## fcc Au Σ7 (321)[-111] symmetrical tilt boundary containing Tl, on the most open Au site of the GB, 1 solute/0.95 nm²
DFT (r2SCAN) results
remark: this method missed its lab check
segregation energy ΔE_seg from a bulk Au substitutional site (negative if bound): -0.49 eV